Simulation summary

Si0.5Ge0.5(100)-(2×1), with one Cl on each dimer atom, surface Ge atom (bonded to 2 Si and Ge, and to I of the adsorbate; 2.1 Å below the adsorbate-free surface's top heavy atom) beside reacted SiH2I2 (split into ClH2ISi (with Cl from the slab, with no bond to the surface) and I (on Ge)), coverage 0.82 per nm² | PBEsol ΔSCF on r2SCAN+rVV10 geometries (remark: its lab check passed, but had no case like this; one random arrangement of the alloy; a 3p hole stands in for the 3d one; other products may be lower) | core-level Ge 3d5/2 binding energy (from the vacuum level of the adsorbate-free surface, calibrated to one measured line) 35.28 eV | core-level Ge 3d5/2 binding-energy shift (relative to the substrate's own line) 0.32 eV
unpassivated germanium (100) in the p(2×2) tilted-dimer structure, surface Ge atom (bonded to 3 Ge, and to Ta of the adsorbate; 0.2 Å below the adsorbate-free surface's top heavy atom) beside reacted Ta(NMe2)5 (split into C8H24N4Ta (on Ge) and C2H6N (on Ge)), coverage 0.78 × 10¹⁴ cm⁻² | PBEsol ΔSCF on r2SCAN+rVV10 geometries (remark: its lab check passed, but had no case like this; a 3p hole stands in for the 3d one; other products may be lower) | core-level Ge 3d5/2 binding energy (from the vacuum level of the adsorbate-free surface, calibrated to one measured line) 33.62 eV | core-level Ge 3d5/2 binding-energy shift (relative to the substrate's own line) -0.21 eV